Calculated properties

Formula; Symmetry; System; Method; Result
Pt2Cu3; R-3m; -; HSE12s; density of states within about 0.2 eV of the Fermi level 0.320 states/eV per atom
Nb2PdSe6; -; atomically thin sheet; rev-vdW-DF2; density of states within about 0.2 eV of the Fermi level 0.211 states/eV per atom
Au3InSn2; P6/mmm; -; DFT (LDA); density of states within about 0.2 eV of the Fermi level 0.452 states/eV per atom
Cu2HgSc3; P4/mmm; -; DFT (PBEsol); "density of states within about 0.2 eV of the Fermi level 0.736 states/eV per atom; shear modulus (Hill average) 43.14 GPa; Young's modulus (Hill average) 112.4 GPa; elastic constant C11 133.1 GPa; elastic constant C12 73.33 GPa; elastic constant C13 76.41 GPa"